DFT results

Q: What does rVV10 give for a two-dimensional (2D) nanosheet of MgI₂ in R-3m, #166 (1 layer thick)?
A: The electron effective mass is 0.41 m₀.

Q: What does r²SCAN+SOC give for SnIr₂LaSb(100) in P4/nmm, #129 (t_film = 8.8 Å)?
A: The electronic density of states near the Fermi level (within about 0.2 eV) is 0.598 states/eV per atom.

Task: estimate the HISS+SOC result for Cd₂SePo in I-42d, #122.
Answer: calculated band-gap energy 0.38 eV

Task: estimate the MACE-MPA-0 (machine-learned potential) result for ZrLa₂CaO₆(010) in P2₁/c, #14 (t_film = 12.0 Å).
Answer: surface energy σ 0.91 J m⁻²

Q: What does LDA give for a neutral vacancy on the niobium sublattice in NbSiSe in P4/nmm, #129 (periodic cell with 48 atoms)?
A: The electronic density of states near the Fermi level (within about 0.4 eV) is 0.401 states/eV per atom.

Q: What does r²SCAN+rVV10 give for substitutional sulfur on the chlorine site in Ga₄La₃Cl in I4/mcm, #140 (substituted fraction x = 1/4)?
A: The substitutional energy is -0.69 eV.

Q: What does PBEsol give for substitutional sodium on the tin site in A15 SnNb₃ (25% Na doping)?
A: The electronic density of states near the Fermi level (within about 0.4 eV) is 1.197 states/eV per atom.

Task: estimate the r2SCAN result for SnMgSi₂O₆(001) in C2/c, #15 (t_film = 10.3 Å).
Answer: CBM depth below vacuum 2.70 eV

Q: What does PBEsol give for substitutional cadmium on the gallium site (site 2 of 2) in AlGa₂B₂P₅ in Cm, #8 (substituted fraction x = 1/10)?
A: The calculated largest eigenvalue gap in the neighborhood of the Fermi level is 0.450 eV and the calculated energy gap between occupied and unoccupied states is 0.000 eV.

Q: What does r2SCAN give for Cu substituting for Mg in LiNbO3-type MgTiO3 in R3c (1 in 8)?
A: The a-axis lattice constant is 5.069 Å, the cell length c is 13.74 Å, the mean dopant-site bond length (CN = 6) is 2.098 Å and the per-atom volume change ΔV/V_0 is 0.034 %.

Q: What does rVV10 give for a sheet of ScGe2Sb3Te8 in Cm (1 layer) (remark: doubtful)?
A: The CBM depth below vacuum is 4.72 eV.

Q: What does LDA give for TiInTlKCl₆ in R3, #146 (remark: doubtful: it includes the strain energy of another functional's geometry)?
A: The mixing energy relative to Tl₂InTiCl₆ and K₂InTiCl₆ in the R-3 structure is 1.194 meV/atom.